DFT results

At the r2SCAN on HSE06 geometries level, the Al vacancy complexed with a Mg substitutional on Al in wurtzite AlN (charge 0, spin 1, about Cs symmetry, nucleus: Al with 4 N at 1.83 to 1.89 Å, 1.89 Å from the atom with the most spin, mean of 2 alike) (remark: the ground state is unsure; may be spin-contaminated) shows a quadrupole coupling constant CQ(²⁷Al) of 4.45 MHz and a spin density integrated over the atom's Voronoi cell of -0.002 electrons.